Computed values

We ran r2SCAN meta-GGA on C at a vacancy trap on the B sublattice of zirconium diboride (P6/mmm) (carbon with 3 B in its first coordination shell) and found that its closest C-B contact is 1.79 Å and its C offset from the closest perfect-lattice B position (a vacancy) is 0.00 Å.